First-principles data

We ran B3PW91 on antifluorite Na2O and found that its calculated VBM–CBM gap is 3.91 eV.
We ran LDA on Cu4RhMo (F-43m, #216) and found that its calculated VBM–CBM gap is 0.00 eV.